First-principles data

crystal  space group  system  method  remark  result
TaN  P-6m2  Al diffusing interstitially  RPBE on r²SCAN geometries  not checked against measurements  migration energy in the (001) plane 2.31 eV; upper bound on the migration barrier for three-dimensional diffusion 3.90 eV; transition-state solution energy of Al, highest saddle, vs. elemental bulk Al 11.58 eV
InP (F-43m) with Ge on 3.12% of the P sites (6.1×10²⁰ cm⁻³)  -  periodic array of neutral dopants, at the undoped r2SCAN+rVV10 lattice, no spin-orbit coupling  HSE06 on r²SCAN geometries  not checked against measurements  VBM shift upon doping, with host-core alignment 0.201 eV; Bloch spectral weight of the VB edge 84 %; Ge character at the top of the valence band 10 %; ΔEC on doping (host-core aligned) 0.066 eV; Bloch spectral weight of the CB edge 98 %; proportion of the CBM wavefunction residing on Ge 1.2 %
AlN(0001) with its top Al layer fully capped by NH2 and NH3 in a 3:1 ratio  -  surface N atom (bonded to H and Al, and to C of the adsorbate; accepting 2 H bonds from N, donating an H bond to N; level with the adsorbate-free surface's top heavy atom) beside reacted CF2 (turned into CHF2 (with H from the slab, on N)), surface coverage 1.00 nm⁻²  r²SCAN on r²SCAN+rVV10 geometries  the slab has an unscreened polarization field; other products may be lower  ground-state q_Bader(N) -1.61 e; Bader charge on N in the core-hole state, including the charge of the hole -1.38 e
clean (0001) surface of cobalt  -  Si atom (in H4Si2; bonded to 2 H and Si, and to 3 Co of the surface; one of 2 alike) of reacted Si2H6 (split into H4Si2 (on Co) and 2 × H (on Co)), surface coverage 1.19 nm⁻²  RPBE ΔSCF on r²SCAN+rVV10 geometries  not checked against measurements; other products may be lower  vacuum-referenced Si 2p3/2 binding-energy shift (work function of the adsorbate-free surface added) vs. gas-phase Si2H6 (Si bonded to 3 H and Si) -2.36 eV
HfO2 + 6.25 at.% Fe (cation basis), orthorhombic Pbca, antipolar, with 1.56% of O sites empty to balance the dopant charge  -  fully relaxed, single Hf30Fe2O63 SQS  HSE06 on r²SCAN+rVV10 geometries  not checked against measurements  calculated electronic band gap (counting any defect levels) 3.7 eV
WSi2  I4/mmm  free-standing wire, 1.28 nm across and running along [001],, periodic W25Si50 cell of 75 atoms, current parallel to the wire at 300 K, weighted by atomic-sphere projections  r2SCAN  -  relative contribution of under-coordinated atoms to the ballistic conductance 75.0 %
bare Ru(0001) surface relative to amorphous HfO2 with 6.7 OH nm⁻²  -  initial uptake of tetrakis(dimethylamido)hafnium after the inhibitor benzaldehyde (100 Pa; a layer with a one-molecule gap in each cell wherever it stays), p_precursor = 10 Pa  transition-state theory on r²SCAN+rVV10 (no better than guessing on published processes)  this method missed its lab check on sticking probabilities; first steps on ideal surfaces, not a film's selectivity; one patch of a glass that a learned potential made; this approach missed its lab check on selectivity; uptake on Ru(0001) is rough  decadic logarithm of the uptake rate ratio r(Ru(0001))/r(HfO2) at 150 °C -0.1
surface reaction CH2C(C)C(C)CH_ads → CH2CC_ads + CHCC_ads over Ru(10-11)  -  -  rev-vdW-DF2  this method missed its lab check  reaction barrier measured from the adsorbed reactant 0.86 eV
dissociation of adsorbed CH2CCHC(CH2)O into adsorbed CH2CCHCCH2 and an adsorbed O atom on Si-terminated PtSi(011) (axes b < a < c)  -  -  harmonic transition-state theory on r²SCAN+rVV10//rev-vdW-DF2  the same calculation in rev-vdW-DF2 missed its lab check on barriers; the surface itself rearranges  log10 of the reverse reaction rate per site in s⁻¹ at unit coverages and 300 °C 1.8
amorphous InGaZnO4 with 6.9×10¹⁴ OH/cm²  -  reaction O-H* + O-MoO2Cl* → (O)2MoO2* + HCl (later ligand exchange; following O-H* + MoO2Cl2 → O-MoO2Cl* + HCl; the grafted Mo is bonded to one O and one OH of the surface), surface supercell of 1.16 nm²  transition-state theory on rev-vdW-DF2//r²SCAN+rVV10  r2SCAN+rVV10 missed its lab check on barriers; one patch of a glass that a learned potential made; the products lie above the transition state  lg(k/s⁻¹) at 100 °C 6.0; lg(k/s⁻¹) at 200 °C 7.4; lg(k/s⁻¹) at 300 °C 8.2; lg(k/s⁻¹) at 400 °C 8.8
α-cristobalite SiO2(101) surface with 4.9 single silanol groups per nm²  -  O atom (in H3O3Si; bonded to 2 O) of the adsorbed product of the step O-SiH3* + O3 → O-SiH2(OOOH)* (earlier: SiH3(NiPr2) binds at O-H and loses NiPr2 as HNiPr2), surface coverage 0.61 nm⁻²  r²SCAN ΔSCF on r²SCAN+rVV10 geometries  its lab check passed, but had no case like this; the product may have lower forms  O 1s initial-state shift vs. the substrate line 3.21 eV
a 6-atom Fe cluster on bare TiN(111), ending in Ti  -  lowest form found, unreacted with the surface  PBEsol  the same calculation in r2SCAN+rVV10 missed its lab check; the slab's magnetism may be an artefact; its magnetic state differs between methods  binding energy per atom relative to isolated adatoms (positive = bound) 0.45 eV; detachment energy of one atom to an isolated adatom 0.62 eV; energy per metal atom referenced to the bulk phase of the metal 0.53 eV; average binding energy per atom of the supported cluster, free-atom reference (positive = bound) 5.13 eV; energy required to break up into separate 4- and 2-atom clusters on the surface 0.89 eV; energy required to break up into separate 3- and 3-atom clusters on the surface 0.85 eV
an isolated pair of neutral Pt and Bi atoms  -  lowest electronic state found, head-on collision, by centre-of-mass energy  scalar-relativistic LDA  not checked against measurements; lacks spin-orbit coupling, which matters here  minimum interatomic separation R_min in a collision at 1 eV 1.910 Å; minimum interatomic separation R_min in a collision at 3 eV 1.858 Å; minimum interatomic separation R_min in a collision at 10 eV 1.735 Å; minimum interatomic separation R_min in a collision at 30 eV 1.558 Å; minimum interatomic separation R_min in a collision at 100 eV 1.308 Å
one Al atom on free-standing monolayer 1H-MoS2 with two neighbouring empty S columns  -  -  RPBE on r²SCAN+rVV10 geometries  not checked against measurements; leaving the opening costs more  trans-sheet penetration energy barrier measured from the deepest adsorption or binding site 1.38 eV
monoclinic HfO2  P2_1/c  Ru_Hf, spin-polarized, total moment 0 μB at charge state -2 and 1 μB at charge state -3  HSE06  a lower electronic state was found; one charge is never the lowest (negative U); the host also self-traps holes; such energies were too low in their lab check  vertical photoluminescence energy for hole capture at charge -3 2.70 eV
Y adatom on free-standing monolayer 2H-MoSe2  -  -  dielectric-dependent range-separated hybrid r²SCAN  a further charge may be stable  thermodynamically stable charge state with the Fermi level at mid-gap 1 e; largest stable q (signed) 2 e; lowest thermodynamically stable charge state 0.00 e
the gas-phase dissociative ionization e⁻ + MoCl2(CO)3 → MoCl(CO)3⁺ + Cl + 2 e⁻  -  -  r²SCAN-D4//ωB97X-D3(BJ)  not checked against measurements; a ground state's spin is unsure  Eth (thermochemical, 0 K) 11.63 eV
HfZrO4  Pc  Cu_Hf, ordered alloy, ground-state structure in each charge state  HSE06  the supercell may bias an open shell's anisotropy; not checked against measurements  minimum eigenvalue of the elastic dipole tensor P(q = -2), electron chemical potential at the VBM (positive for a defect that expands the host) -2.6 eV; intermediate principal component of the defect elastic dipole in charge state -2, Fermi energy at the valence-band maximum, positive for a defect that expands the host 0.7 eV; P1 in the -2 charge state for EF = Ev (elastic dipole principal values ordered P1 ≥ P2 ≥ P3, positive for dilatation of the crystal) 8.3 eV
the aqueous cleavage of the Ge-N bond of Ge(OH)3-NH2 (a cluster model of the oxidised surface of a nitride of Ge) by HF2⁻  -  3 further explicit waters, etchant at 1 mol/L, associative path  PBE0-D3(BJ)/SMD//B3LYP-D4  this method missed its lab check  overall free-energy barrier ΔG‡ (25 °C, largest climb from the reactants or any earlier minimum) 32.0 kJ/mol; decadic logarithm of the Eyring–Polanyi rate per bond in s⁻¹ at 25 °C with etchant at 1 mol dm⁻³ 7.2
phosphorus–manganese neutral-atom pair in isolation  -  lowest-lying state found, unrestricted orbitals  scalar-relativistic Hartree-Fock  unlike r2SCAN's  net number of unpaired electrons at 1.5 Å 6
Al2O3 glass  -  reaction Al-O + HBr → Al-Br + H-O of one molecule with one Al-O bond, product, from one representative scissile bond (1.74 Å) with the attacked Al centre bound to 4 O and the leaving-group O bound to 3 Al at 114° and 116° to the scissile bond  r²SCAN+rVV10  a learned potential made the glass; other bonds change too; the attacked bond doesn't fully break  Bader charge on the attacked Al atom 2.48 e; Bader charge q(O) of the leaving atom -1.52 e; Bader charge of the bromine from the molecule -0.78 e; net atomic charge of the transferred H from Bader analysis 0.63 e
gas-phase reaction InMe2(NMe2) → InMe2 + NMe2  -  -  PBE0-D3(BJ)  -  length of the In-N bond to the dissociating ligand before dissociation 2.035 Å; total Wiberg-Mayer bond order to the leaving ligand 0.92; relaxed force constant of the breaking bond 273 N/m; Bader fragment charge of the leaving ligand before dissociation -0.56 e; De to unrelaxed fragments 270 kJ/mol
amorphous indium gallium zinc oxide with an atomic ratio of In:Ga:Zn = 3:1:2  -  O atom (bonded to 1 In, 1 Ga and 1 Zn; 2.50 Å from the defect) at interstitial H (charge +1; as a hydroxyl; nearest metals Zn at 2.2 Å, Ga at 2.5 Å, In at 2.6 Å, In at 2.9 Å and In at 2.9 Å)  LAK on r²SCAN geometries  such values missed their lab check; a learned potential made the glass  electric quadrupole coupling constant C_Q of the O-17 nucleus 4.79 MHz
aqueous reaction HF + H15FSi10 (SMILES F[Si]12[SiH2][SiH]3[SiH2][SiH]([SiH2][SiH]([SiH2]3)[SiH2]1)[SiH2]2) → H16F2Si10 (SMILES F[Si]1(F)[SiH2][SiH]2[SiH2][SiH]([SiH3])[SiH2][SiH]([SiH2]2)[SiH2]1)  -  purely implicit solvation in pure water, undissociated molecules at 1 M  ωB97M-V/C-PCM//B3LYP-D4  checked against only a few measurements  ΔrG(25 °C) -88.0 kJ/mol
a free-standing (011) film of 8 cation layers cut from monoclinic (P21/c) ZrO2  -  with 1 NH3 taken up on each face per 38 Å² cell  LDA on r²SCAN+rVV10 geometries  not checked against measurements  surface energy γ (mean of both faces, relative to the crystal and free NH3 at 0 K) 0.9 J m-2; relative energy (references: bulk monoclinic P21/c and free NH3, 0 K) 275.6 meV per cation; mean NH3 uptake energy per molecule, relative to the adsorbate-free film (negative if downhill) -1.794 eV
near-interface O vacancy in GeO2/Ge(001)  -  0.6 Å into the amorphous GeO2 from interface 1, total charge 0, reaction: Ge-Ge + H2 → Ge-H + H-Ge  RPBE  one path at one site in one model; the bonds that change differ from those named; may include a change elsewhere in the stack; not checked against measurements  IS energy referenced to the separated reactants, neutral site and gas-phase H2 0.48 eV; TS energy referenced to the separated reactants, neutral site and gas-phase H2 1.26 eV; final-state energy, EFS, with the bare neutral site and H2 in the gas phase as the energy zero 0.01 eV
Ta4N5  I4/m  r2SCAN-optimized geometry  LAK  -  vF (Fermi-surface average) 9.23 ×10⁵ m/s
2H-MoSe2 (P63/mmc) with Ta on 12.5% of the Mo sites (2.0×10²¹ cm⁻³)  -  bulk layered crystal, periodic array of neutral dopants, at the undoped r2SCAN+rVV10 lattice, no spin-orbit coupling  TASK on r²SCAN+rVV10 geometries  not checked against measurements  rigid-band EV − EF of the undoped host at the same hole density 0.478 eV; DOS at the Fermi level in the rigid-band approximation (undoped host, same hole density) 1.4e+22 per eV per cm³
monoclinic P21/c ZrO2 co-doped with Ga (12.5%) and Nb (12.5%) on the cation sublattice  -  fully relaxed, single Zr24Ga4Nb4O64 SQS  r2SCAN  not checked against measurements  min(apc, bpc, cpc) 5.101 Å; intermediate pseudocubic lattice parameter 5.120 Å; length of the longest pseudocubic cell edge 5.349 Å
Pt(111): SiH3OC(CH3)(CHC(CH3)(O))* -> SiH2OC(CH3)(CHC(CH3)(O))* + H*  -  -  rev-vdW-DF2  not checked against measurements; a lower, chelated state may have been missed  reaction energy at infinite separation of the adsorbed species -1.91 eV
W2C  P-31m  Cu_W, rich limits from the elemental reference phases or the onset of spontaneous vacancy formation, neglecting secondary compound phases  optB86b-vdW on r²SCAN geometries  not checked against measurements  Cu impurity formation energy in the W-rich limit, referenced to bulk Cu 1.20 eV; Cu impurity formation energy in the C-rich limit, referenced to bulk Cu 1.12 eV
gas-phase reaction Ru(PhEt)(cod) → Ru(PhEt) + cod  -  PhEt: ethylbenzene, cod: 1,5-cyclooctadiene  ωB97M-V//PBE0-D3(BJ)  not checked against measurements; unsure, as CCSD(T) disagrees  enthalpy of bond dissociation at 298 K 349.9 kJ/mol; reaction free energy at 298 K and 1 bar 281 kJ/mol; reaction free energy at 500 K and 1 bar 233 kJ/mol; reaction free energy at 700 K and 1 bar 186 kJ/mol